First-principles data

Within HSE06 on r²SCAN geometries, R3m-phase InGaZnO₄ doped on the In site at Zr/(Zr + In) = 11.1 at.% (1.4×10²¹ Zr atoms/cm³) (non-SOC calculation, crystal with distinct Ga and Zn layers, ordered array of charge-neutral dopants, undoped lattice constants from r2SCAN) (remark: not checked against measurements) is found to have a mean energy of the second-lowest Zr d level in the conduction band (above the valence band edge) of 6.34 eV, a bottom of the second-lowest Zr d level in the conduction band (above the valence band edge) of 6.25 eV, a top of the second-lowest Zr d level in the conduction band (above the valence band edge) of 6.39 eV, a filling of the second-lowest Zr d level in the conduction band of 0.0 % and a share on Zr of the second-lowest Zr d level in the conduction band of 66 %.